We ran PBE+U on Sr2HfTiO6 in P4/mmm, No. 123 (under uniaxial strain of +1% in the [100] direction, other dimensions fixed) and found that its CBM effective mass is 0.66 mₑ.
We ran GGA-PBE on Lu3ZrN4 in Pm-3m, No. 221 and found that its cell volume per atom is 13.1 Å³/atom.
We ran PET-MAD-S 1.6 (machine-learned potential) on Mg3S2Se in P-3m1 (-1% biaxial strain in the (11-20) plane) and found that its strain energy per atom is 1.879 meV per atom and its direction-averaged in-plane stress σ_ip (positive for tension) is -1.647 GPa.
We ran WC on Ba2ZrTiO6 in Fm-3m (remark: doubtful: it includes the strain energy of another functional's geometry) and found that its structural energy difference relative to the P4/mmm form is -12.19 meV per atom.